First-principles data

HfZnN2 [R-3m] was studied in GAM, where its ⟨ε∞⟩ equals 9.173, its directionally averaged long-wavelength refractive index equals 3.029 and its birefringence (ne − no) equals -0.322.

Hg2GeSiBi4 [I-4] was studied in HSE06, where its volume equals 34 A^3/atom.

Li2SiF6 [P-31m] was studied in SevenNet-0 (machine-learned potential), where its volume equals 9 A^3/atom.

RuMo [P-6m2] was studied in PET-MAD-S 1.6 (machine-learned potential), where its lowest zone-centre optic mode frequency (negative when imaginary) equals 117.0 cm⁻¹.